Calculated properties

formula; case; functional; remark; result
atomic N adsorbate on non-crystalline SiO2 with 4.1 OH per nm²; surface concentration 0.69E14 cm-2; r2SCAN+rVV10; "one small patch, and a learned potential made the glass; the surface is metastable, as it has a lower form; a bond of the surface opens"; "adsorption-induced deformation energy of the surface 4.11 eV; interaction energy (E_int) of the distorted fragments, adsorbate and surface -5.23 eV; ΔE_c,nl on adsorption (nonlocal dispersion term) -0.07 eV; change in zero-point vibrational energy on adsorption 0.11 eV; maximum harmonic frequency of the adsorbate 1164 cm⁻¹"
Ta(NtBu)(NEt2)3 adsorbed on Si(100)-(2×1), with one Cl on each dimer atom; molecular adsorption, coverage 0.42 nm⁻²; r2SCAN+rVV10; the gap nearly closes, so it's sensitive to the cell and method; "adsorption-induced deformation energy of the surface 0.01 eV; deformation energy of the adsorbate 0.05 eV; interaction energy (E_int) of the distorted fragments, adsorbate and surface -0.78 eV; ΔE_c,nl on adsorption (nonlocal dispersion term) -0.62 eV"